PBEsol gives CoNiSi2 (001) [P2_1] (slab thickness = 8.8 Å) a density of states within about 0.2 eV of the Fermi level of 0.496 states/eV per atom.

r2SCAN predicts that a N_C center in TiMnGaC [P-6m2] (1 out of 8) has a lattice constant a of 3.022 Å, a lattice constant c of 12.73 Å, a mean distance from the doped site to its 6 nearest neighbours of 2.060 Å and a change in volume per atom of 2.061 %.

PBEsol predicts that RaRhF6 (11-20) [R-3m] (slab thickness = 3.8 Å) has a largest spin moment on one atom of 0.588 μB.

r2SCAN+SOC gives a Pt_Au center (10-fold site) in Au2CuSn [R3m] (1 out of 16) a density of states within about 0.4 eV of the Fermi level of 0.339 states/eV per atom.